trigonal Ni2Pt [No. 164]
functional: PBEsol+SOC
magnetic moment: 0.5 μ_B/atom

CrHfAs2 [P-3m1], +2% biaxial strain in the (0001) plane
functional: GGA-PBEsol
magnetic moment: 0.0 μ_B/atom

cubic AgCr4NiSe8 [No. 216]
functional: r²SCAN
remark: doubtful: the run may have ended in a false, metastable or unconverged electronic or spin state
magnetic moment: 0.9 μ_B/atom

AuCrS2 [R-3m], +2% biaxial strain in the (10-10) plane
functional: WC
magnetic moment: 0.0 μ_B/atom

orthorhombic Hf2CrN3 [No. 71], +1.5% (001) biaxial strain, out-of-plane dimension fixed
functional: HSE06
magnetic moment: 0.5 μ_B/atom

LaNdIn2O2 [Imma]
functional: r²SCAN
magnetic moment: 0.6 μ_B/atom

VSi5C6 [P3m1]
functional: r2SCAN+D3(BJ)-ATM
magnetic moment: 0.1 μ_B/atom

NiSnF6 [R-3], at 5 GPa
functional: r2SCAN+rVV10
magnetic moment: 0.2 μ_B/atom

cubic Co7Ag [No. 225]
functional: r²SCAN
magnetic moment: 1.6 μ_B/atom

tetragonal Ru2FePd5 [No. 139]
functional: PBEsol+SOC
remark: not the ground state
magnetic moment: 0.5 μ_B/atom

rhombohedral Cu2MoBr6 [No. 148], -1.2% equibiaxial strain in (0001)
functional: PBEsol+SOC
magnetic moment: 0.2 μ_B/atom

orthorhombic MoW2Co [No. 40]
functional: r2SCAN+rVV10
magnetic moment: 0.6 μ_B/atom

tetragonal Cs2MoF5 [No. 123], +1.5% (001) biaxial strain, out-of-plane dimension fixed
functional: r2SCANh
remark: not the ground state
magnetic moment: 0.4 μ_B/atom

LuCoPO [P4/nmm], -0.75% biaxial strain in the (001) plane
functional: r²SCAN
magnetic moment: 0.1 μ_B/atom

HfMnAu4 [P4/mmm], at 4 GPa
functional: GGA-PBEsol
magnetic moment: 0.7 μ_B/atom

orthorhombic CuGeO3, uniaxial strain ∥ [010]: -1.5%
functional: PBEsol+D3(BJ)
remark: not the ground state
magnetic moment: 0.2 μ_B/atom